Computed values

zinc-blende AlAs [F-43m], Be on Al's site next to interstitial H, charge 0 by DFT-r2SCAN => net Bader charge of one arsenic atom located 2.4 Å from the centre of the defect -1.12 e, average net Bader charge of 3 arsenic atoms at a distance of 2.5 Å from the defect centre -2.02 e, average net Bader charge of 3 aluminum atoms at a distance of 3.8 Å from the defect centre 1.99 e, average net Bader charge of 4 aluminum atoms at a distance of 4.0 Å from the defect centre 1.99 e, average net Bader charge of 3 aluminum atoms at a distance of 4.3 Å from the defect centre 1.99 e
fluorinated m-HfO₂(1̄11) at a coverage of 18.3 F atoms nm⁻², As atom (bonded to 3 H, and to Hf of the surface) of intact adsorbed AsH3, coverage 0.76 × 10¹⁴ cm⁻² by r2SCAN on r2SCAN+rVV10 geometries (remark: the surface is metastable, as it has a lower form; a bond of the surface opens) => ground-state Bader charge of As 0.70 e, final-state partial charge on As from Bader analysis, including the charge of the core hole 0.53 e, adsorbate's uptake of Bader electrons in response to core ionisation (overstates the charge transfer) 0.17
CuAu-type InGaAs₂, substitutional Si impurity at the Ga site adjacent to a substitutional Zn impurity at the Ga site, (001) layers occupied alternately by In and Ga (in practice a mostly random solid solution), charge q = 0 by DFT-r2SCAN => net Bader charge of one arsenic atom located 1.3 Å from the centre of the defect -0.79 e, mean Bader charge on the 2 As atoms in the lower-valued of 2 groups at 3.2 Å from the defect centre -0.78 e, mean net Bader charge of 2 arsenic atoms located 3.2 Å from the center of the defect (algebraically higher of 2 site types there) -0.70 e, average net Bader charge of 4 indium atoms at a distance of 3.6 Å from the defect centre 0.70 e, net Bader charge of one arsenic atom located 4.3 Å from the center of the defect, for the lower-valued of 2 kinds of site there -0.78 e, partial charge q from Bader analysis of one As atom 4.3 Å away from the defect center, the higher in signed value of 2 types there -0.70 e